Calculations on an ordered monolayer of the carboxylic acid C12H24O2 (R-COOH → RCOO* + ½ H2, R = undecyl) on pristine Au(111) (3.92 molecules per nm², 2 per cell) with r²SCAN+rVV10 on rev-vdW-DF2 geometries (remark: not checked against measurements; without the herringbone reconstruction) yield a monolayer formation energy per molecule from the uncoated substrate and the vapor (negative values favorable) of -0.67 eV and a WF of the uncoated surface of 5.30 eV.
With optB88-vdW on rev-vdW-DF2 geometries, we obtain for an ordered monolayer of the thiol C8H18S (R-SH → RS* + ½ H2, R = octyl) on bare CoSi2(111), ending in a Si-Co-Si trilayer (5.47 molecules per nm², 2 per cell) (remark: not checked against measurements) a monolayer formation energy per molecule from the uncoated substrate and the vapor (negative values favorable) of -1.37 eV.
With rev-vdW-DF2, we obtain for an ordered monolayer of the phosphonic acid C18H39O3P (R-PO(OH)2 → RPO3H* + H*, R = octadecyl, H* on a surface anion) on bare tetragonal SrTiO3(001), TiO2-ended (4.95 molecules per nm², 3 per cell) (remark: not checked against measurements) a monolayer formation energy per molecule from the uncoated substrate and the vapor (negative values favorable) of -3.84 eV and a monolayer formation energy per unit area from the uncoated surface and the gas (negative if favourable) of -19.0 eV/nm².
With BEEF-vdW on rev-vdW-DF2 geometries, we obtain for an ordered monolayer of the alcohol C8H18O (R-OH → RO* + H*, R = octyl, H* on a surface anion) on uncoated hexagonal La2O3 (0001) (2.99 molecules per nm², 2 per cell) (remark: not checked against measurements; includes a rearrangement of the surface) a monolayer formation energy per molecule from the uncoated substrate and the vapor (negative values favorable) of -1.32 eV.